Simulation summary

Crystal & Space group & System & Method & Remark & Result \\
\hline
amorphous In-Ga-Zn oxide (In:Ga:Zn = 1:1:4) & - & O atom (bonded to 1 Ga and 3 Zn; 2.92 Å from the defect) at interstitial H (charge -1; as H on metal; nearest metals Zn at 1.6 Å, Ga at 2.2 Å, Ga at 2.6 Å, Ga at 3.0 Å and Zn at 3.1 Å) & DFT-r2SCAN & such values missed their lab check; a learned potential made the glass; usually not the lowest form at this charge; includes a lasting rearrangement of the glass & ¹⁷O NMR quadrupolar coupling parameter C_Q 2.34 MHz; asymmetry parameter of the nuclear quadrupole interaction 0.69 \\
HfO2 & Pca21 & Mg on Hf's site next to Y on Hf's site, in its lowest form at each charge & DFT-HSE06 & the pair may not be bound; its two charges lie on unlike sites or axes; not checked against measurements & thermodynamic transition level ε(-1/-3) relative to the valence band maximum at a hydrostatic volumetric strain of -1.5% 1.679 eV; thermodynamic transition level ε(-1/-3) relative to the valence band maximum at a hydrostatic volumetric strain of +1.5% 1.614 eV; ε(-1/-3) − E$_{VBM}$ at -2% biaxial (001) strain 1.749 eV; ε(-1/-3) − E$_{VBM}$ at +2% biaxial (001) strain 1.529 eV; defect level E(-1/-3) − E$_{v}$, uniaxially stressed along [100] to -1% strain 1.675 eV; defect level E(-1/-3) − E$_{v}$, uniaxially stressed along [100] to +1% strain 1.612 eV \\
wurtzite aluminum nitride & P6$_{3}$mc & titanium atom occupying an aluminum lattice site adjacent to a beryllium atom occupying an aluminum lattice site, charge -1, spin 1/2, about Cs symmetry, nucleus: Ti with 5 N at 1.91 to 2.74 Å, part of the defect and with the most spin & PBEsol on HSE06 geometries & transition-metal guests' couplings missed their lab check; the orbital term is left out, and may be large & A$_{dip}$(⁴⁷Ti) (A∥ = A$_{iso}$ + 2A_dip) 13.6 MHz \\
amorphous indium-gallium oxide (3:1 In:Ga) & - & H atom (neighbours In at 1.86 Å (which has 4 O), In at 2.14 Å (5 O); nearest O at 2.56 and 2.70 Å) at an O vacancy with one H 2.6 Å away (charge 0; as H on metal; the missing O was bonded to 2 In and 1 Ga; the metals nearest to the vacant site are Ga at 1.9 Å, In at 2.3 Å, In at 2.3 Å, Ga at 3.0 Å and In at 3.4 Å) & DFT-r2SCAN & not checked against measurements; a learned potential made the glass; this form is never the stable one in HSE06 & ¹H isotropic hyperfine coupling constant 92.4 MHz; ¹H HFCC (smallest-magnitude principal component) 90.4 MHz; second-strongest principal hyperfine coupling to the hydrogen-1 nucleus 91.0 MHz; largest-magnitude principal value of the ¹H hyperfine tensor 95.7 MHz \\
Cu$_{2}$Al$_{3}$ & P-3m1 & unsupported Ø 0.48 nm nanowire with [10-10] axial orientation, made, 9-atom Al$_{5}$Cu$_{4}$ repeat unit & PBEsol on rescaled r2SCAN geometries & not checked against measurements; partly reconstructed from the ideal cut & energy ΔE above the bulk crystal at T = 0 K with Cu metal as the reservoir for atoms in excess of stoichiometry 1.157 eV/atom; surface energy per nominal area at 0 K (excess atoms referenced to Cu metal) 1.55 J/m^2 \\
Ta$_{3}$N$_{5}$ glass & - & reaction Ta-N + NH3 → Ta-NH2 + H-N of one molecule with one Ta-N bond, product side, one reacting bond of 1.97 Å picked for a low-energy TS, attacked Ta centre bearing 5 N, departing N bearing 3 Ta at 100° and 135° to the reacting bond & r2SCAN+rVV10 & a learned potential made the glass; other bonds change too; the attacked bond doesn't fully break & distance between the attacked Ta and the leaving N 2.14 Å; distance of the molecule's nitrogen atom from the attacked tantalum atom 2.21 Å; distance of the transferred hydrogen atom from the molecule's nitrogen atom 2.18 Å; d(N_leaving–H_transferred) 1.03 Å \\
α-Al$_{2}$O$_{3}$(0001) with no adsorbates & - & reaction BCl3 → BCl2* + Cl* (dissociative adsorption), slab model with a 1.37 nm² lateral cell & ωB97M-V//r2SCAN+rVV10 & not checked against measurements & reactant adsorption energy (negative if bound) -2.09 eV \\
4H-SiC(0001) surface with one OH bonded to each topmost Si atom & - & W atom (in F5W; bonded to 5 F, and to O of the surface) of the adsorbed product of the step O-H* + WF6 → O-WF5* + HF, adsorbed at a surface density of 1.02 × 10¹⁴ per cm² & PBEsol ΔSCF on r2SCAN+rVV10 geometries & not checked against measurements; an idealized termination; the product may have lower forms; less sure, as electrons probably drifted into a level that the hole pulls down; less sure for a transition metal in a compound & ΔBE(W 4f7/2) vs. gas-phase WF$_{6}$ (reference W bonded to 6 F) -4.03 eV \\